First-principles data

When SnMoS4 (P-6m2) (ε_biaxial = -2%, strain plane (0001)) is calculated with PBE0, the computed largest energy gap near the Fermi level is 1.593 eV and the computed electronic gap between occupied and empty levels is 1.593 eV.
When lead substituting for gallium in a sheet of ordered Al0.5Ga0.5Cl3 (sublattice concentration 1/4) is calculated with PBEsol, the ionization potential is 6.68 eV.
We ran SCAN on the (11-20) surface of SnGeSi4 (P3m1) (4.0 Å film, hydrogen-capped) and found that its ionization potential is 5.23 eV.
When the (110) facet of PtSn4-type IrSn4 (5.6 Å thick) is calculated with PBE, the work function φ is 4.26 eV.
When gallium substituting for germanium (next to 4 Ge) in ordered Sn0.25Ge0.75 (P3m1) (sublattice concentration 1/27) is calculated with r2SCAN, the substitution energy is -0.26 eV.
When SnGe4Si (P3m1) is calculated with PBE, the a-axis length is 4.146 angstrom, the c-axis lattice parameter is 10.16 angstrom, the mass density is 4.799 g/cc, the average nearest-neighbour interatomic distance is 2.495 angstrom and the closest contact distance among atoms other than hydrogen is 2.416 angstrom.
We ran PBE on Ti2TaVO8 (P1) and found that its mass density is 5.733 g/cc, its average nearest-neighbour interatomic distance is 1.922 angstrom, its a-axis length is 4.680 angstrom, its length of lattice vector b is 5.564 angstrom, its c-axis lattice parameter is 5.574 angstrom and its mean bond length at the V site for 6-fold coordination is 2.004 angstrom.
We ran PBEsol on Zr2NiZnAl2 (C2/m) and found that its V/N is 16.4 Å³/atom.
We ran HSE06 on the neutral gallium vacancy (site 1 of 3) in ScGa3O6 (Cm) (30-site supercell) and found that its computed largest energy gap near the Fermi level is 1.976 eV, its computed electronic gap between occupied and empty levels is 1.268 eV, its total spin magnetic moment of the cell is 3 Bohr magnetons and its largest atomic spin magnetic moment is 0.777 Bohr magnetons.
We ran PBE+D3(BJ) on the neutral sulfur vacancy in ordered TiS0.5Se1.5 (P3m1) (24-site supercell) and found that its avg. 1NN radial relaxation around the defect (+ outward, − inward) is 0.163 angstrom and its maximum displacement of a host atom from its unrelaxed position is 0.166 angstrom.
When In4GaAlN6 (P3m1) is calculated with LDA, the a-axis length is 3.362 angstrom and the c-axis lattice parameter is 16.53 angstrom.
When CuSb2AlTe5 (P3m1) is calculated with LDA (remark: doubtful: the average over energy may be far from the value at the Fermi level itself, and can even change the other way), the average DOS within approximately ±0.4 eV of the Fermi level is 0.250 states/eV per atom.
When the (11-20) surface of Y2C electride (R-3m) (5.4 Å film) is calculated with LDA, the computed band gap is 0.00 eV. In experiments on bulk Y2C (R-3m), the band gap is 0 eV (metallic, no gap).
When the (100) facet of Li2BaGa2 (I4/mmm) (9.9 Å thick) is calculated with PBEsol, the average nearest-neighbour interatomic distance is 2.737 angstrom, the film thickness t from the outermost nuclear positions is 8.240 angstrom and the shortest interatomic distance is 2.474 angstrom.
We ran HSE06 on the (110) facet of InN (F-43m) (14.1 Å thick) and found that its electron affinity χ is 4.87 eV. As measured, InN (P63mc) has an electron affinity of 5.8 eV.
When Ca2Mg4As3N (Cm) is calculated with PBE, the enthalpy of formation is -0.80 eV per atom.